At the r²SCAN+rVV10 level, MnZn2Te3 in No. 156 shows a volume of 29 A^3/atom.